DFT results

compound; space group; case; functional; remark; result
RbLi2InCl6; R-3; (11-20) surface, 6.4 Å film; DFT (r2SCAN); -; IP 7.5 eV
hexagonal IrScY; P-62m; -; DFT (r2SCAN); -; average volume per atom 22 Å³ per atom
tetragonal AuBaIn2Si(100) slab; I4mm; 6.9 Å film; DFT (r2SCAN); -; γ_surf 0.7 J m-2
monoclinic AlGa4In3Sb8; Pm; In_Ga⁰ defect (site 4 of 4), 32-atom cell, from the pure elements; DFT-PBEsol; -; E_f 0.1 eV
monoclinic CaClO; C2/m; -; HSE06+D3; -; computed bandgap 5.2 eV
tetragonal BeS5Zn4; I-4m2; -; DFT-PBEsol; without LO-TO splitting; highest Γ-point phonon frequency 560 cm^-1
Li2EuGeS4; I-42m; -; DFT-PBEsol; -; total magnetic moment per atom 0.9 μB per atom
SrMg2Zn2In2; R-3m; neutral Sr vacancy, 49-atom cell; DFT-PBEsol; -; near-Fermi-level density of states (DOS, window half-width ≈ 0.4 eV) 0.335 states/eV per atom
cubic KO3U; Pm-3m; -; hybrid DFT (HSE06); -; total magnetic moment per atom 0.2 μB per atom
tetragonal NbRh2Zn(100) slab; I4/mmm; 6.1 Å film; DFT-PBEsol; -; work function Φ 4.6 eV
tetragonal BrH4P; P4/nmm; H_i⁰ defect, 48-atom cell, from the pure elements; HSE06+D3(BJ); doubtful: it includes the strain energy of another functional's geometry; E_f 2.5 eV
cubic IrRhSiZn(110) slab; F-43m; 8.4 Å film; HSEsol; -; computed bandgap 0.0 eV
orthorhombic Bi2CsF7; Cmmm; -; hybrid DFT (HSE06); -; computed E_g^dir 4.891 eV
tetragonal Rh4SbZn3; I4/mmm; -; PET-OMAD-S (machine-learned potential); without LO-TO splitting; highest Γ-point phonon frequency 227 cm^-1
Nb; Im-3m; Al substituting for Nb, 1 in 32; hybrid DFT (HSE06); -; near-Fermi-level density of states (DOS, window half-width ≈ 0.4 eV) 1.110 states/eV per atom
tetragonal Ag3In(100) slab; I4/mmm; 8.3 Å film; DFT (r2SCAN); -; work function Φ 4.3 eV